Ag2TeI6 (P-31m); HSE06+D3; calculated electronic band gap 2.11 eV